Simulation summary

Mg₄W₃Mo₂N₁₀H₂ in Cmcm
functional: r2SCAN+rVV10
magnetization M: 0.0 μB per atom

Na₂Mg₂Zr₈In₃N₄ in P3m1
functional: r²SCAN
magnetization M: 0.0 μB per atom

GaNb₃O₉ in Pmc2₁
functional: r²SCAN
magnetization M: 0.0 μB per atom

K₂Pb₂O₃ in I2₁3
functional: HSE
magnetization M: 0.0 μB per atom

SrHf₄N₆ in Cmcm
functional: r2SCAN+rVV10
magnetization M: 0.0 μB per atom

wurtzite BeSe
functional: r²SCAN
magnetization M: 0.0 μB per atom

MgSnI₄ in P3̄m1
functional: r²SCAN
magnetization M: 0.0 μB per atom

CaMg₂N₂ in P3̄m1
functional: r2SCAN+rVV10
magnetization M: 0.0 μB per atom

Y₆ZrTe₈ in P1̄
functional: r²SCAN
remark: the magnetic order is undecided
magnetization M: 0.0 μB per atom

Rb₂Ca₇ in P3̄m1
functional: r2SCAN+rVV10
magnetization M: 0.0 μB per atom

Ta₃Nb₂V₂S₂ in I4/mmm
functional: r²SCAN
remark: the magnetic order is undecided
magnetization M: 0.0 μB per atom

Li₂MgTi₃O₈ in P4₃32
functional: r²SCAN
magnetization M: 0.0 μB per atom

MgTi₄C₃N₂ in P3m1
functional: r²SCAN
magnetization M: 0.0 μB per atom

TiWMn2 in Fm-3m
functional: r²SCAN
magnetization M: 0.0 μB per atom

VMoC in Pna2₁
functional: GGA-PBEsol
magnetization M: 0.0 μB per atom

LiZn₄P₁₁ in F4̄3m
functional: r²SCAN
magnetization M: 0.0 μB per atom

Ba4Zr15N20 in P-1
functional: r²SCAN
magnetization M: 0.0 μB per atom

AlSb₃ in P6₃mc
functional: r2SCAN+rVV10
magnetization M: 0.0 μB per atom

Nd₈V₇SiO₃₂ in Pmm2
functional: r²SCAN
remark: 4f moments left out; the magnetic order is undecided
magnetization M: 0.0 μB per atom

Cs₃SiB₁₁H₂ in I4mm
functional: r2SCAN+rVV10
magnetization M: 0.0 μB per atom

TaNb₂Re₃ in Pm
functional: r²SCAN
magnetization M: 0.0 μB per atom

Bi₈In₃IrTa₄O₂₈ in P1
functional: HSE
magnetization M: 0.0 μB per atom

CuAl₃P₂Se₂ in P4̄m2
functional: HSE
magnetization M: 0.0 μB per atom

Ti₄Cd₂Zn₂B₇ in P3̄m1
functional: r²SCAN
magnetization M: 0.0 μB per atom

Ti₅C₄O₂ in P3̄m1
functional: r²SCAN
magnetization M: 0.0 μB per atom

Li₃BiO₃ in R3̄
functional: r2SCAN+rVV10
magnetization M: 0.0 μB per atom

Nb3IrB4 in Pmmm
functional: DFT-LDA
magnetization M: 0.0 μB per atom

TcZn₃In₈Sn₄P₁₆ in P4̄m2
functional: r²SCAN
magnetization M: 0.0 μB per atom

KMgAs in P4/nmm
functional: optB86b-vdW
magnetization M: 0.0 μB per atom

Ba2Sr3CaSi2O10 in Cmmm
functional: HSE
magnetization M: 0.0 μB per atom

ScZnPO in R3̄m
functional: HSE
magnetization M: 0.0 μB per atom

BaCoGaGe2 in I4mm
functional: r²SCAN
magnetization M: 0.0 μB per atom